First-principles data

r2SCAN+D3(BJ) run on Rb2LiSb in F-43m finished: formation energy = -0.5 eV per atom